Simulation summary

Mo7C2 (space group No. 63) | DFT-r2SCAN | ρ_calc: 9.48 g/cc | energy above the convex hull of competing phases: 124 meV atom⁻¹ | energy of cohesion: 6.04 eV/atom | density of states at the Fermi level: 0.50 per eV per atom
LaGa3O6 (space group No. 33) | r2SCAN+rVV10 | ρ_calc: 5.49 g/cc | energy of cohesion: 5.54 eV/atom
SrTiO2 (space group P4mm) | r2SCAN+U | ρ_calc: 4.67 g/cc | energy above the convex hull of competing phases: 110 meV atom⁻¹ | density of states at the Fermi level: 0.27 per eV per atom
SiTe4 (space group C2/m), no spin | r2SCAN+rVV10 | ρ_calc: 5.40 g/cc | energy of cohesion: 2.94 eV/atom | density of states at the Fermi level: 0.209 per eV per atom
MgSb5 (space group No. 156) | r2SCAN+rVV10 | ρ_calc: 5.91 g/cc | energy above the convex hull of competing phases: 24 meV atom⁻¹ | energy of cohesion: 2.74 eV/atom | density of states at the Fermi level: 0.10 per eV per atom
Zn3AlCrN4 (space group No. 14) | DFT-r2SCAN | ρ_calc: 5.71 g/cc | energy above the convex hull of competing phases: 88 meV atom⁻¹ | energy of cohesion: 3.91 eV/atom
YMo5 (space group F-43m) | DFT-r2SCAN | ρ_calc: 8.79 g/cc | energy above the convex hull of competing phases: 267 meV atom⁻¹ | energy of cohesion: 5.11 eV/atom | density of states at the Fermi level: 0.64 per eV per atom
zircon dysprosium vanadate | DFT-r2SCAN | ρ_calc: 5.79 g/cc | energy above the convex hull of competing phases: -203 meV atom⁻¹